Computed values

HfTi5Mo2Ga4 (C2/m) by r²SCAN → mean interatomic distance between titanium and its 14 nearest neighbouring atoms 2.944 Å, mean interatomic distance between hafnium and its 14 nearest neighbouring atoms 2.934 Å